Simulation summary

Within Boltzmann equation in r2SCAN+U, MoInO$_4$ (#65) (remark: without scattering by spins) is found to have a ratio of maximum to minimum directional lattice thermal conductivity at 300 K from the Boltzmann transport equation with r2SCAN+U of 2.87, a minimum over directions of the lattice thermal conductivity κ$_l$ at 300 K from Boltzmann transport using r2SCAN with a Hubbard U correction of 9.74 W m-1 K-1 and a r2SCAN+U direction-averaged lattice thermal conductivity κ$_L$ at 300 K of 17.3 W m-1 K-1.
BaCuO2 (Cmcm) was studied in Boltzmann equation in r2SCAN+U (remark: without scattering by spins), where its ratio of maximum to minimum directional lattice thermal conductivity at 300 K from the Boltzmann transport equation with r2SCAN+U equals 1.92, its minimum over directions of the lattice thermal conductivity κ$_l$ at 300 K from Boltzmann transport using r2SCAN with a Hubbard U correction equals 4.12 W m-1 K-1 and its r2SCAN+U direction-averaged lattice thermal conductivity κ$_L$ at 300 K equals 5.60 W m-1 K-1.
Within Boltzmann equation in r2SCAN+U, Cu$_2$Sr$_3$O$_5$ (#71) (remark: without scattering by spins) is found to have a ratio of maximum to minimum directional lattice thermal conductivity at 300 K from the Boltzmann transport equation with r2SCAN+U of 1.51, a minimum over directions of the lattice thermal conductivity κ$_l$ at 300 K from Boltzmann transport using r2SCAN with a Hubbard U correction of 6.19 W m-1 K-1 and a r2SCAN+U direction-averaged lattice thermal conductivity κ$_L$ at 300 K of 7.40 W m-1 K-1.
Within Boltzmann equation in r2SCAN+U, Ta$_2$CrMg$_2$O$_8$ (#2) (remark: without scattering by spins) is found to have a ratio of maximum to minimum directional lattice thermal conductivity at 300 K from the Boltzmann transport equation with r2SCAN+U of 1.90, a minimum over directions of the lattice thermal conductivity κ$_l$ at 300 K from Boltzmann transport using r2SCAN with a Hubbard U correction of 3.02 W m-1 K-1, an average lattice thermal conductivity at 300 K from the Boltzmann transport equation with r2SCAN+U of 4.44 W m-1 K-1 and an average κ$_{lat}$ (r2SCAN+U, 300 K, grain size 20 nm) of 2.2 W m-1 K-1.
Cu$_2$Ac$_2$O$_5$ (#46) was studied in Boltzmann equation in r2SCAN+U (remark: without scattering by spins), where its ratio of maximum to minimum directional lattice thermal conductivity at 300 K from the Boltzmann transport equation with r2SCAN+U equals 1.22, its minimum over directions of the lattice thermal conductivity κ$_l$ at 300 K from Boltzmann transport using r2SCAN with a Hubbard U correction equals 2.11 W m-1 K-1 and its r2SCAN+U direction-averaged lattice thermal conductivity κ$_L$ at 300 K equals 2.37 W m-1 K-1.
Within Boltzmann equation in r2SCAN+U, V$_3$Ni$_2$CuCa$_2$O$_{12}$ (#45) (remark: without scattering by spins) is found to have a ratio of maximum to minimum directional lattice thermal conductivity at 300 K from the Boltzmann transport equation with r2SCAN+U of 1.16, a minimum over directions of the lattice thermal conductivity κ$_l$ at 300 K from Boltzmann transport using r2SCAN with a Hubbard U correction of 1.87 W m-1 K-1 and an average lattice thermal conductivity at 300 K from the Boltzmann transport equation with r2SCAN+U of 1.97 W m-1 K-1.
Cu$_2$Ca$_3$O$_5$ (#71) was studied in Boltzmann equation in r2SCAN+U (remark: without scattering by spins), where its ratio of maximum to minimum directional lattice thermal conductivity at 300 K from the Boltzmann transport equation with r2SCAN+U equals 1.44, its minimum over directions of the lattice thermal conductivity κ$_l$ at 300 K from Boltzmann transport using r2SCAN with a Hubbard U correction equals 6.01 W m-1 K-1 and its r2SCAN+U direction-averaged lattice thermal conductivity κ$_L$ at 300 K equals 7.38 W m-1 K-1.
CaFeF5 (P21/c) was studied in Boltzmann equation in r2SCAN+U (remark: without scattering by spins), where its ratio of maximum to minimum directional lattice thermal conductivity at 300 K from the Boltzmann transport equation with r2SCAN+U equals 1.18, its minimum over directions of the lattice thermal conductivity κ$_l$ at 300 K from Boltzmann transport using r2SCAN with a Hubbard U correction equals 1.62 W m-1 K-1 and its r2SCAN+U direction-averaged lattice thermal conductivity κ$_L$ at 300 K equals 1.80 W m-1 K-1.
Within Boltzmann equation in r2SCAN+U, Fe8O9 (P-1) (remark: without scattering by spins) is found to have a ratio of maximum to minimum directional lattice thermal conductivity at 300 K from the Boltzmann transport equation with r2SCAN+U of 1.17, a minimum over directions of the lattice thermal conductivity κ$_l$ at 300 K from Boltzmann transport using r2SCAN with a Hubbard U correction of 3.78 W m-1 K-1, an average lattice thermal conductivity at 300 K from the Boltzmann transport equation with r2SCAN+U of 4.11 W m-1 K-1 and an average κ$_{lat}$ (r2SCAN+U, 300 K, grain size 50 nm) of 2.6 W m-1 K-1.
Within Boltzmann equation in r2SCAN+U, Ni4Ta2O9 (P-3c1) (remark: without scattering by spins) is found to have a ratio of maximum to minimum directional lattice thermal conductivity at 300 K from the Boltzmann transport equation with r2SCAN+U of 1.01, a minimum over directions of the lattice thermal conductivity κ$_l$ at 300 K from Boltzmann transport using r2SCAN with a Hubbard U correction of 8.11 W m-1 K-1 and a r2SCAN+U direction-averaged lattice thermal conductivity κ$_L$ at 300 K of 8.20 W m-1 K-1.
GeVO$_4$ (#109) was studied in Boltzmann equation in r2SCAN+U (remark: without scattering by spins), where its ratio of maximum to minimum directional lattice thermal conductivity at 300 K from the Boltzmann transport equation with r2SCAN+U equals 1.28, its minimum over directions of the lattice thermal conductivity κ$_l$ at 300 K from Boltzmann transport using r2SCAN with a Hubbard U correction equals 17.19 W m-1 K-1 and its r2SCAN+U direction-averaged lattice thermal conductivity κ$_L$ at 300 K equals 18.8 W m-1 K-1.
Within Boltzmann equation in r2SCAN+U, MoHf$_2$O$_6$ (#2) (remark: without scattering by spins) is found to have a ratio of maximum to minimum directional lattice thermal conductivity at 300 K from the Boltzmann transport equation with r2SCAN+U of 1.67, a minimum over directions of the lattice thermal conductivity κ$_l$ at 300 K from Boltzmann transport using r2SCAN with a Hubbard U correction of 15.01 W m-1 K-1 and a r2SCAN+U direction-averaged lattice thermal conductivity κ$_L$ at 300 K of 19.4 W m-1 K-1.